Computed values

Compound; Symmetry; Case; Functional; Remark; Result
Al7P2AsSb4; R3m, rhombohedral; Si-on-Sb substitution (Si_Sb) (site 1 of 4), site fraction 1/16; r²SCAN+D3(BJ); doubtful: the moment doesn't fit the electron count, so bands are partly filled on this k-mesh; "total spin moment per cell 0.553 Bohr magnetons; maximum local spin moment 0.051 Bohr magnetons"
JBW zeolite SiO2; -; N-on-O substitution (N_O) (site 2 of 4), site fraction 1/24; r2SCAN; -; "total spin moment per cell 1 Bohr magnetons; maximum local spin moment 0.604 Bohr magnetons"
nickel molybdenum oxide Ni2Mo3O8; P63mc, hexagonal; Sb-on-Mo substitution (Sb_Mo), site fraction 1/6; mTASK; -; "total spin moment per cell 9 Bohr magnetons; maximum local spin moment 1.761 Bohr magnetons"
In4NAs3; P21; Sn substituting for In (site 2 of 4), 1 in 16; AM05; doubtful: the moment doesn't fit the electron count, so bands are partly filled on this k-mesh; "total spin moment per cell 0.740 Bohr magnetons; maximum local spin moment 0.095 Bohr magnetons"
Cs2TeI4; I4/mmm, tetragonal; Bi-on-Te substitution (Bi_Te), site fraction 1/4; r²SCAN+D3(BJ); -; "total spin moment per cell 1 Bohr magnetons; maximum local spin moment 0.508 Bohr magnetons"
SiBiSe3; R-3, rhombohedral; In-on-Si substitution (In_Si), site fraction 1/6; LDA; doubtful; "total spin moment per cell 0.006 Bohr magnetons; maximum local spin moment 0.001 Bohr magnetons"
cubic CaF2; -; Co-on-Ca substitution (Co_Ca), site fraction 1/8; LDA; -; "total spin moment per cell 3 Bohr magnetons; maximum local spin moment 2.760 Bohr magnetons"
Hf3Si3N8; C2, monoclinic; neutral N monovacancy (V_N) (site 3 of 4), 28-atom host supercell; r2SCAN; -; "total spin moment per cell 0.999 Bohr magnetons; maximum local spin moment 0.302 Bohr magnetons"
Ba2RuO2Se2; C2/m, monoclinic; As-on-Se substitution (As_Se), x_As = 12.5%; HSE06; -; "total spin moment per cell 7 Bohr magnetons; maximum local spin moment 1.597 Bohr magnetons"
clinopyroxene MgGeO3; -; Au-on-Mg substitution (Au_Mg) (site 2 of 2), x_Au = 25%; r2SCAN; -; "total spin moment per cell 1 Bohr magnetons; maximum local spin moment 0.495 Bohr magnetons"
magnesium nickel oxide MgNiO3; R-3, rhombohedral; neutral Ni monovacancy (V_Ni), 40-atom host supercell; PBEsol; -; "total spin moment per cell 4 Bohr magnetons; maximum local spin moment 0.459 Bohr magnetons"
CdCoC2O6; R-3, rhombohedral; S-on-O substitution (S_O), site fraction 1/24; PBEsol; -; "total spin moment per cell 12 Bohr magnetons; maximum local spin moment 2.564 Bohr magnetons"
In2Ga4PAs5; Cm; neutral As vacancy (site 3 of 5), 36-atom cell; r²SCAN0; doubtful; "total spin moment per cell 0.500 Bohr magnetons; maximum local spin moment 0.084 Bohr magnetons"
francium sodium iron chloride Fr2NaFeCl6; Fm-3m, cubic; neutral Cl monovacancy (V_Cl), 30-atom host supercell; r²SCAN+rVV10; -; "total spin moment per cell 14 Bohr magnetons; maximum local spin moment 4.005 Bohr magnetons"
h-YInO3; -; Ru-on-In substitution (Ru_In), site fraction 1/6; PBEsol; -; total spin moment per cell 3.062 Bohr magnetons
sodium molybdenum chloride NaMoCl6; R-3, rhombohedral; neutral Na monovacancy (V_Na), 32-atom host supercell; HSE06; -; "total spin moment per cell 3 Bohr magnetons; maximum local spin moment 0.845 Bohr magnetons"
scheelite-type CaMoO4; I41/a, tetragonal; Ga-on-Ca substitution (Ga_Ca), site fraction 1/4; PBEsol; -; total spin moment per cell 1 Bohr magnetons
magnesium zinc oxide Mg7ZnO8; Pmmm, orthorhombic; neutral Mg monovacancy (V_Mg) (site 2 of 4), 32-atom host supercell; PBEsol; -; "total spin moment per cell 2.001 Bohr magnetons; maximum local spin moment 0.188 Bohr magnetons"
geikielite (MgTiO3); R-3; Ag substituting for Mg, 1 in 8; AM05; -; "total spin moment per cell 0.999 Bohr magnetons; maximum local spin moment 0.399 Bohr magnetons"
2H-ScCuO2; P63/mmc, hexagonal; Ir-on-Cu substitution (Ir_Cu), site fraction 1/8; r2SCAN; -; total spin moment per cell 2 Bohr magnetons
Be2SnSiP4; I-4; Au substituting for Be (site 1 of 2), 1 in 10; r²SCAN+D3(BJ)-ATM; doubtful: the moment doesn't fit the electron count, so bands are partly filled on this k-mesh; "total spin moment per cell 0.852 Bohr magnetons; maximum local spin moment 0.109 Bohr magnetons"
Ga7AlTe3Se5; P3m1, trigonal; Cl-on-Se substitution (Cl_Se) (site 2 of 5), site fraction 1/15; r²SCAN+D3(BJ); doubtful; "total spin moment per cell 0.250 Bohr magnetons; maximum local spin moment 0.024 Bohr magnetons"
CaGa2As2O7; R32; N substituting for O (2-fold site), 1 in 21; WC; -; "total spin moment per cell 1 Bohr magnetons; maximum local spin moment 0.307 Bohr magnetons"
double perovskite Ca2OsInO6; -; neutral Ca on the In site (Ca_In), 40-atom host supercell; r2SCAN; not the ground state; "total spin moment per cell 11 Bohr magnetons; maximum local spin moment 1.502 Bohr magnetons"